Calculated properties

crystal & symmetry & case & theory & remark & substitution energy [eV] \\
\hline
Ga$_{3}$Mg$_{3}$Ru$_{2}$ & P-62m, No. 189 & Co dopant on a Ru site, site fraction 1/6 & r2SCAN meta-GGA & - & 0.8 \\
InNbO$_{4}$ & C2/m, No. 12 & Cd dopant on an In site, site fraction 1/6 & r2SCAN meta-GGA & - & 3.4 \\
Cu$_{2}$GaTe$_{4}$Zn & I-42m, No. 121 & Co dopant on a Cu site, site fraction 1/8 & SevenNet-0 (machine-learned potential) & - & 0.4 \\
Al$_{9}$Cu$_{2}$Pt$_{4}$ & P3m1, No. 156 & Hg dopant on an Al site (site 6 of 9), site fraction 1/27 & OFR2 & doubtful: it includes the strain energy of another functional's geometry & 1.1 \\
AlCo$_{2}$Si$_{2}$ & P-3m1, No. 164 & Cr dopant on an Al site, site fraction 1/6 & HSE06 hybrid DFT & doubtful & 1.9 \\
In$_{3}$Pt$_{2}$ & P-3m1, No. 164 & Cd dopant on an In site (11-fold site), site fraction 1/18 & r2SCAN meta-GGA & - & 0.2 \\
PdTlYb & P31m, No. 157 & Ga dopant on a Tl site, site fraction 1/9 & PET-OMat-S (machine-learned potential) & - & -0.8 \\
CuGe$_{2}$Pt$_{3}$Sc$_{3}$ & P31m, No. 157 & Y dopant on a Sc site, site fraction 1/9 & DFT (PBEsol) & - & 0.0 \\
AgHfZr & I4mm, No. 107 & Ti dopant on a Zr site, site fraction 1/9 & PET-OMat-S (machine-learned potential) & - & 0.3 \\
Y2Pd2In & P4/mbm & Ni substituting for Pd, 1 in 12 & vdW-DF-cx & doubtful: it includes the strain energy of another functional's geometry & 0.9 \\
Zr3SnN & Cmcm & C substituting for N, 1 in 6 & DFT (PBEsol) & - & 1.8 \\
AuCIrSr$_{2}$ & P4/mmm, No. 123 & Ba dopant on a Sr site, site fraction 1/12 & r²SCAN+SOC & doubtful: it includes the strain energy of another functional's geometry & 0.2 \\
Cd$_{5}$S$_{6}$Zn & P31m, No. 157 & N dopant on a S site (site 1 of 3), site fraction 1/18 & r2SCAN meta-GGA & - & 4.0 \\
CoGaY & P31m, No. 157 & Hg dopant on a Ga site, site fraction 1/9 & r2SCAN meta-GGA & doubtful: the cells may differ in a second way, such as a distortion that only some of them made, so their differences needn't come from the stated change & 0.8 \\
GeS2 & P42/nmc & C substituting for S, 1 in 16 & rev-vdW-DF2 & - & 4.9 \\
lithium niobate-type GeO$_{3}$Zn & - & Sn dopant on a Ge site, site fraction 1/8 & r2SCAN meta-GGA & - & 0.0 \\
In4NPAs2 & Pmm2 & Sb substituting for P, 1 in 4 & DFT (PBEsol) & - & 0.4 \\
Ag$_{3}$BiTe$_{4}$ & C2/m, No. 12 & Sb dopant on a Te site (next to 4 Ag and 2 Bi), site fraction 1/12 & DFT (PBEsol) & - & 0.5 \\
K2NiF4-type Ca$_{2}$O$_{4}$Si & I4/mmm, No. 139 & W dopant on a Ca site, site fraction 1/10 & DFT (PBEsol) & - & 9.4 \\
O$_{5}$PTa & P4/nmm, No. 129 & As dopant on a P site, site fraction 1/8 & r²SCAN+D3(BJ) & - & 4.3 \\
As$_{3}$Y$_{5}$ & P-31m, No. 162 & Si dopant on an As site, site fraction 1/18 & PET-OMAD-S (machine-learned potential) & - & 1.0 \\
Ga$_{4}$PSb$_{3}$ & R3m, No. 160 & Si dopant on a Sb site (site 2 of 3), site fraction 1/12 & PET-OMAD-S (machine-learned potential) & - & 0.5 \\
BiS$_{4}$ScTl$_{2}$ & P2/m, No. 10 & Se dopant on a S site (6-fold site), site fraction 1/16 & r2SCAN meta-GGA & - & 0.2 \\
Cd3HgZn3Te7 & R3m & V substituting for Zn (site 1 of 3), 1 in 9 & DFT-LDA & doubtful: it includes the strain energy of another functional's geometry & 1.6 \\
Al$_{7}$Ni & Fm-3m, No. 225 & Cu dopant on a Ni site, site fraction 1/4 & DFT-LDA & - & 0.5 \\
CsH$_{2}$I & Pmmn, No. 59 & Te dopant on an I site, site fraction 1/8 & HSE06 hybrid DFT & doubtful: it includes the strain energy of another functional's geometry & 2.4 \\
Pd$_{3}$S$_{2}$Sn$_{2}$ & I2$_{1}$3, No. 199 & N dopant on a S site, site fraction 1/8 & DFT (PBEsol) & - & 2.2 \\
Al$_{4}$Ir$_{2}$NiPt & P4mm, No. 99 & Co dopant on an Ir site (8-fold site), site fraction 1/8 & OFR2 & doubtful: it includes the strain energy of another functional's geometry & 0.8 \\
As$_{4}$Be$_{2}$SiSn & I-4, No. 82 & Ga dopant on a Be site (site 2 of 2), site fraction 1/10 & DFT (PBEsol) & - & 0.7 \\
Ga2Se2Te & I41md & As substituting for Se, 1 in 12 & HSE06 hybrid DFT & - & 1.9 \\
Bi2Te3-type In$_{2}$Te$_{3}$ & - & Cu dopant on an In site, site fraction 1/14 & PET-MAD-S 1.6 (machine-learned potential) & doubtful: it includes the strain energy of another functional's geometry & 1.8 \\
YRuGa3 & Pm-3m & Ge substituting for Ga (14-fold site), 1 in 18 & DFT (PBEsol) & - & -0.4 \\